NbSn2S6 (#164), Se substitutional on S (site 1 of 3), 1 in 24
functional: MACE-MPA-0 (machine-learned potential)
remark: doubtful: it includes the strain energy of another functional's geometry
energy of substitution: 0.17 eV

β-MoSi2 (P6222), Zr substituting for Mo, 1 in 9
functional: revTPSS
remark: doubtful: it includes the strain energy of another functional's geometry
energy of substitution: 0.26 eV

W2MoGeSi5 (#1), In substitutional on Ge, 1 in 4
functional: DFT (PBEsol)
energy of substitution: 1.62 eV

PbSnSTe (#160), Ga substitutional on Pb, 1 in 7
functional: PET-MAD-S 1.6 (machine-learned potential)
energy of substitution: 0.66 eV

GeSi5 (C2/m), P substituting for Si (site 2 of 5), 1 in 30
functional: DFT (PBEsol)
remark: doubtful
energy of substitution: 0.05 eV

Li4Ag2ZnGe (R3m), Si substituting for Ge, 1 in 4
functional: PET-MAD-S 1.6 (machine-learned potential)
energy of substitution: 0.25 eV

Ga4NAs2Sb (#25), Cd substitutional on Ga (next to 2 N), 1 in 16
functional: PET-MAD-S 1.6 (machine-learned potential)
energy of substitution: -0.18 eV

β-AgMgSb (P4/nmm), Si substituting for Sb, 1 in 8
functional: PET-OMat-S (machine-learned potential)
energy of substitution: 0.96 eV

CaMgC2N4 (#12), Sr substitutional on Ca, 1 in 4
functional: MACE-MPA-0 (machine-learned potential)
energy of substitution: 0.40 eV

Ga7As3PSb3 (P1), Be substituting for Ga (site 4 of 7), 1 in 14
functional: PET-OMat-S (machine-learned potential)
energy of substitution: 0.38 eV

GeSb2Se2Te2 (#160), Bi substitutional on Ge, 1 in 4
functional: PET-OMAD-S (machine-learned potential)
remark: doubtful: it includes the strain energy of another functional's geometry
energy of substitution: -0.27 eV

ordered In0.5Al0.25Ga0.25As0.25Sb0.75 (#38), Si substitutional on Ga, 1 in 4
functional: PET-OMAD-S (machine-learned potential)
energy of substitution: 0.94 eV

TaWS4 (P-6m2), P substituting for S (next to 3 Ta), 1 in 16
functional: PET-OMat-S (machine-learned potential)
remark: doubtful: it includes the strain energy of another functional's geometry
energy of substitution: 1.85 eV

ordered In0.5Al0.5P0.5As0.5 (#160), Se substitutional on As, 1 in 7
functional: DFT (PBEsol)
remark: doubtful: it includes the strain energy of another functional's geometry
energy of substitution: 0.35 eV

ordered MgS0.25Se0.75 (#160), Cl substitutional on Se (site 1 of 3), 1 in 12
functional: DFT-LDA
energy of substitution: 0.85 eV

γ-triphosphorus pentanitride, Ge substitutional on P (4-fold site), 1 in 12
functional: DFT (PBEsol)
energy of substitution: 3.43 eV

Al7P2As2Sb3 (#8), Se substitutional on As (site 1 of 2), 1 in 6
functional: PET-OMat-S (machine-learned potential)
energy of substitution: 0.11 eV

quartz (silicon dioxide) (#152), Ga substitutional on Si, 1 in 9
functional: PBE+D4
remark: doubtful: it includes the strain energy of another functional's geometry
energy of substitution: 5.53 eV

cotunnite-type barium bromide, Se substitutional on Br (3-fold site), 1 in 16
functional: DFT (PBEsol)
energy of substitution: 2.68 eV

Ag3Cu3Sn2 (#25), Cd substitutional on Ag (site 2 of 2), under -0.75% of biaxial strain in the (100) plane (on the ordered crystal's own axes), 1 in 12
functional: PET-MAD-S 1.6 (machine-learned potential)
energy of substitution: 0.24 eV

SnGe5Si2 (P3m1), Bi substituting for Sn, 1 in 4
functional: PET-OMat-S (machine-learned potential)
energy of substitution: 0.82 eV

HfSnSi2O8 (I-4m2), Sc substituting for Sn, 1 in 4
functional: DFT (PBE)
remark: doubtful
energy of substitution: -3.88 eV

ordered Sn0.25Ge0.625Si0.125 (#156), B substitutional on Si, 1 in 4
functional: rev-vdW-DF2
remark: doubtful: it includes the strain energy of another functional's geometry
energy of substitution: 0.76 eV

Y2Te5 (P21/m), P substituting for Te (site 4 of 5), 1 in 20
functional: SevenNet-0 (machine-learned potential)
remark: doubtful: it includes the strain energy of another functional's geometry
energy of substitution: 1.52 eV